DFT results

| Formula | Symmetry | System | Functional | Result | measured |
|---|---|---|---|---|---|
| tungsten molybdenum nitride (WMo₃N₂) | P-4m2 | P-4m2 order with 33% unlike pairs | r2SCAN meta-GGA | density of states within about 0.4 eV of the Fermi level 0.601 states/eV per atom; energy relative to the Pmm2 order 0.873 meV/atom | - |
| lithium manganese chloride (Li₆MnCl₈) | Fm-3m | - | DFT-LDA | net magnetic moment 0.33 μB per atom | - |
| Ta-W-Mo compound TaWMo₂ | P2/m | - | PET-OMAD-S (machine-learned potential) | volume 15.9 Å³ per atom | - |
| NbW₂CN₂ | P-6m2 | +1.2% uniaxial strain along [0001] | PET-OMAD-S (machine-learned potential) | volume 10.4 Å³ per atom | - |
| Mn-Fe-Ni compound MnFe₂Ni₉ | P-3m1 | - | MEAM (force field) | shear modulus (Hill average) 82.38 GPa; Young's modulus (Hill average) 214.7 GPa; elastic constant C11 303.9 GPa; elastic constant C12 126.0 GPa; elastic constant C13 113.1 GPa; elastic constant C33 321.4 GPa | - |
| CdGeAs₂ | Fdd2 | - | DFT (PBE) | lattice constant a 8.554 Å; lattice constant b 8.556 Å; lattice constant c 11.48 Å; density 5.294 g/cm³; mean distance to the nearest neighbour 2.531 Å | CdGeAs2 (I-42d): density = 5.6 g/cm³ (crystalline state) |
| sodium oxide (NaO₃) | I4/mcm | - | SevenNet-l3i5 (machine-learned potential) | elastic constant C44 3.60 GPa; Poisson's ratio (Hill average) 0.343 | - |
| W-Mo compound W₂Mo₃ | Fmmm | - | r2SCAN meta-GGA | lowest optical phonon at the zone centre (negative if imaginary) 87.94 cm⁻¹ | - |